DFT results

[DD-r2SCAN] HfO2 (Pca21), N on O's site, in its lowest form at each charge (remark: the supercell may bias an open shell's anisotropy; not checked against measurements): strain derivative of the formation energy in charge state 0 under tensile biaxial strain in the (001) plane = -25 meV/%, strain derivative of the defect formation energy under uniaxial tension along [100], charge state 0 = -4 meV/%
[r2SCAN+rVV10] amorphous Al2O3 with 7.2 OH per 100 Å² of surface, reaction O-H* + MoO2Cl2 → O-MoO2Cl* + HCl at a full inhibitor layer of trichloro(propyl)silane (bound by Si(nPr)Cl3 + H* → SiC3H7Cl2* + HCl; 2.7 per nm²), A = 1.11 nm² per cell (remark: not checked against measurements; from a constrained structure, not a true saddle; one patch of a glass that a learned potential made; the slab has a lower form): saddle-point energy relative to the isolated reactants = 0.26 eV, activation barrier from the adsorbed state = 0.99 eV
[optB88-vdW//rev-vdW-DF2] reaction CoCp(CO)2* + O* → CoCp(CO)* + CO2* on Co(0001) (remark: this method puts whole depositions too far uphill): energy change of the surface reaction, each species adsorbed on its own = 0.82 eV
[r²SCAN] a-In-Ga-Zn-O (In:Ga:Zn = 5:1:6) containing an O_i defect, site whose relaxed q = 0 state is a peroxy group, bonds in Å: first O to Ga 1.88 and Zn 1.98, second O to Zn 1.98 and 2.01 (remark: a learned potential made the glass; not checked against measurements, and a related check on crystals missed; one site in one model; includes a lasting rearrangement of the glass): transition level ε(0/2-) measured from the VBM = 0.42 eV
[r²SCAN] molybdenum (Im-3m, cubic), unsupported 0.16-nm-thick nanosheet with (100) faces, made, conduction along [001] at 300 K, thickness of 1 atomic plane (remark: not checked against measurements; the relaxation wasn't fully converged; magnetic here, unlike the bulk, perhaps spuriously): Sharvin conductance per unit width = 3.76 G₀/nm, ballistic electrical conductance divided by cross-section area = 1.85 ×10¹⁵ S/m², ballistic conductance per unit area relative to bulk = 1.50, conductivity relative to bulk at the same constant relaxation time = 1.19, percentage of ballistic conductance carried by majority-spin electrons = 72 %
[r2SCAN with semicore states] amorphous InGaZnO4 (cooled at 270 K/ps), Zn atom (bonded to 4 O at 1.87 to 2.14 Å), defect-free, quenched sample 5 (remark: such values missed their lab check; a learned potential made the glass): ⁶⁷Zn quadrupole coupling constant (C_Q) = 30.4 MHz
[r2SCAN-D4/SMD//B3LYP-D4 with no outer waters] aqueous conversion of [TiO(H2PO4)2(H2O)3] (distorted octahedral, singlet, ligand bound by 2 phosphoryl O, protonated at phosphoryl O ×4) to [Ti(HPO4)(H2PO4)(OH)(H2O)2] (octahedral, singlet, ligand bound by 3 phosphoryl O, protonated at phosphoryl O ×3), balanced by liquid water; ligand, in any protonation state: phosphate (remark: not checked against measurements): standard free energy change ΔG° at 25 °C = 9.3 kJ mol⁻¹
[HSE06] missing O atom near the interface of amorphous Al2O3 with amorphous InGaZnO4, 6.4 Å deep in the a-InGaZnO4 layer measured from interface 1, bonded to 2 In and 2 Zn (remark: one site in one model; a metastable level; the glass itself may hold the carrier; this method missed its lab check): thermodynamic charge-state transition energy (+1/0) measured from the valence band top of amorphous InGaZnO4 = 2.41 eV, energy from the +1/0 transition level up to the amorphous InGaZnO4 CBM = 0.21 eV, thermodynamic charge-state transition energy (+1/0) measured from the valence band top of amorphous Al2O3 = 1.96 eV, energy from the +1/0 transition level up to the amorphous Al2O3 CBM = 3.48 eV
[PBEsol] H-covered Si(001)-2×1, band of the bend of SiH bonded to two Si (mixed with the bend of H bonded to two Si; the lower in wavenumber of 2 such; one mode per cell) at the reacting site after the step H* + H* → H2(g) (with both atoms from the first of two neighbouring top atoms that aren't dimerised (SiH-H and SiH-H); each site atom also has an outer H), 2.4 nm² cell (remark: not checked against measurements; the product may have lower forms; rough, from few k-points): infrared intensity per cell, sum of the two in-plane polarizations = 240 km/mol
[harmonic transition-state theory on RPBE//rev-vdW-DF2] the reaction CNH2* → CNH* + H* on Al-terminated Al3Ta(110): log₁₀ of the forward rate constant kf (s⁻¹) at 200 °C = 2.1, log₁₀ of the forward rate constant kf (s⁻¹) at 300 °C = 4.1, log₁₀ of the forward rate constant kf (s⁻¹) at 400 °C = 5.5
[B2GP-PLYP-D3(BJ)//ωB97X-D3(BJ)] gas-phase dissociative electron attachment e⁻ + IrMeCl2 → IrMeCl + Cl⁻ (remark: not checked against measurements; a ground state's spin is unsure): Eth (thermochemical, 0 K) = 0.10 eV
[LDA] wurtzite Al0.67Sc0.33N containing 8.33 at.% yttrium relative to total cations, (0001) film, εxx = εyy = +2%, single SQS cell (Al28Sc16Y4N48), single ferroelectric domain (remark: the same calculation in r2SCAN+rVV10 missed its lab check): effective piezoelectric coefficient d33,f of a clamped film along the film normal = 29.03 pm/V